First-principles data

Task: estimate the DFT-r2SCAN result for Y5Mo2S12 (space group C2/m).
Answer: mean interatomic distance between molybdenum and its 6 nearest neighbouring atoms 2.421 Å

Task: estimate the r2SCAN+D3(BJ) result for TiReMoS3Se3 (space group Cm, no. 8).
Answer: mean interatomic distance between molybdenum and its 6 nearest neighbouring atoms 2.483 Å and mean interatomic distance between rhenium and its 6 nearest neighbouring atoms 2.454 Å